{"compound": "trigonal BY4", "space_group": "P-31m", "method": "r2SCAN", "volume per atom [Å³/atom]": 28}